{"compound": "PtCoTeO6", "space_group": "P4_2nm, tetragonal", "method": "r²SCAN+U shifted to the HSE06 gap", "refractive index at long wavelengths": 2.50, "electronic permittivity": 6.27, "refractive index at 589 nm": 2.79, "birefringence at long wavelengths": 0.221, "birefringence at 589 nm": 0.247, "onset of direct absorption at 1 per μm [eV]": 2.16}
{"compound": "TiMg2CeN4", "space_group": "Pmn2_1, orthorhombic", "method": "r²SCAN shifted to the HSE06 gap", "refractive index at long wavelengths": 2.54, "electronic permittivity": 6.46, "refractive index at 589 nm": 2.74, "birefringence at long wavelengths": 0.168, "birefringence at 589 nm": 0.217, "Abbe number": 8.3}
{"compound": "CaBiO5P", "space_group": "P-1, triclinic", "method": "r²SCAN shifted to the HSE06 gap + spin-orbit coupling", "refractive index at long wavelengths": 1.89, "electronic permittivity": 3.58, "refractive index at 589 nm": 1.93, "birefringence at long wavelengths": 0.048, "birefringence at 589 nm": 0.054, "Abbe number": 30}
{"compound": "PmTlGeS4", "space_group": "P2_1/m, monoclinic", "method": "r²SCAN+rVV10 shifted to the HSE06 gap", "refractive index at long wavelengths": 2.46, "electronic permittivity": 6.07, "refractive index at 589 nm": 2.60, "birefringence at long wavelengths": 0.093, "birefringence at 589 nm": 0.100, "Abbe number": 14}
{"compound": "U3CaRb4O12", "space_group": "Im-3m, cubic", "method": "r²SCAN shifted to the HSE06 gap", "refractive index at long wavelengths": 1.98, "electronic permittivity": 3.94, "refractive index at 589 nm": 2.04, "Abbe number": 23, "onset of direct absorption at 1 per μm [eV]": 4.16, "calculated onset above band gap [eV]": 0.22}
{"compound": "MgCdS2", "space_group": "R3m", "method": "r²SCAN shifted to the HSE06 gap", "refractive index at long wavelengths": 2.12, "electronic permittivity": 4.50, "refractive index at 589 nm": 2.21, "birefringence at long wavelengths": 0.007, "birefringence at 589 nm": 0.002, "Abbe number": 15}
{"compound": "PbNi2F9", "space_group": "C2", "method": "r²SCAN+U shifted to the HSE06 gap", "refractive index at long wavelengths": 2.10, "electronic permittivity": 4.41, "refractive index at 589 nm": 1.84, "birefringence at long wavelengths": 0.350, "birefringence at 589 nm": 0.324, "onset of direct absorption at 1 per μm [eV]": 1.34}
{"compound": "TaCuO3", "space_group": "C2/m, monoclinic", "method": "r²SCAN shifted to the HSE06 gap", "refractive index at long wavelengths": 2.16, "electronic permittivity": 4.66, "refractive index at 589 nm": 2.26, "birefringence at long wavelengths": 0.140, "birefringence at 589 nm": 0.159, "Abbe number": 12}
{"compound": "Ge2ClF4", "space_group": "P1, triclinic", "method": "r²SCAN shifted to the HSE06 gap", "refractive index at long wavelengths": 1.68, "electronic permittivity": 2.82, "refractive index at 589 nm": 1.71, "birefringence at long wavelengths": 0.061, "birefringence at 589 nm": 0.070, "Abbe number": 29}
{"compound": "Sc2O5Se", "space_group": "P2_1/c, monoclinic", "method": "r²SCAN shifted to the HSE06 gap", "refractive index at long wavelengths": 1.90, "electronic permittivity": 3.63, "refractive index at 589 nm": 1.94, "birefringence at long wavelengths": 0.076, "birefringence at 589 nm": 0.081, "Abbe number": 38}
{"compound": "Fe4O3F5", "space_group": "Cmcm, orthorhombic", "method": "r²SCAN+U shifted to the HSE06 gap", "refractive index at long wavelengths": 2.01, "electronic permittivity": 4.03, "refractive index at 589 nm": 2.00, "birefringence at long wavelengths": 0.412, "birefringence at 589 nm": 0.462, "onset of direct absorption at 1 per μm [eV]": 1.61}
{"compound": "C12H36Cl2MoP4", "space_group": "I-42m, tetragonal", "method": "r²SCAN+rVV10 shifted to the HSE06 gap", "refractive index at long wavelengths": 1.75, "electronic permittivity": 3.06, "refractive index at 589 nm": 1.79, "birefringence at long wavelengths": 0.024, "birefringence at 589 nm": 0.032, "onset of direct absorption at 1 per μm [eV]": 2.57}
{"compound": "Cs2Se4S", "space_group": "P-1, triclinic", "method": "r²SCAN+rVV10 shifted to the HSE06 gap", "refractive index at long wavelengths": 2.44, "electronic permittivity": 5.97, "refractive index at 589 nm": 2.96, "birefringence at long wavelengths": 0.802, "birefringence at 589 nm": 1.751, "onset of direct absorption at 1 per μm [eV]": 1.55}
{"compound": "ScAgFr2F6", "space_group": "Fm-3m, cubic", "method": "r²SCAN shifted to the HSE06 gap", "refractive index at long wavelengths": 1.61, "electronic permittivity": 2.59, "refractive index at 589 nm": 1.62, "Abbe number": 72, "onset of direct absorption at 1 per μm [eV]": 6.36, "calculated onset above band gap [eV]": 0.81}
{"compound": "KLiSnF6", "space_group": "P-31c", "method": "r²SCAN shifted to the HSE06 gap", "refractive index at long wavelengths": 1.38, "electronic permittivity": 1.90, "refractive index at 589 nm": 1.38, "birefringence at long wavelengths": 0.007, "birefringence at 589 nm": 0.008, "Abbe number": 93}
{"compound": "Na2CeCdO4", "space_group": "P2/m", "method": "r²SCAN shifted to the HSE06 gap", "refractive index at long wavelengths": 1.93, "electronic permittivity": 3.72, "refractive index at 589 nm": 1.98, "birefringence at long wavelengths": 0.153, "birefringence at 589 nm": 0.173, "Abbe number": 25}